formula	symmetry	functional	result
trigonal LaAuSb	P3m1, trigonal	r2SCAN+rVV10	unsigned quadrupole coupling constant (QCC) of Au 120 MHz; Au NQR frequency ν_NQR (highest line) 59.8 MHz
tetragonal La4Ir	I4_1/amd, tetragonal	r²SCAN	unsigned quadrupole coupling constant (QCC) of Ir 1076 MHz; Ir NQR frequency ν_NQR (highest line) 538 MHz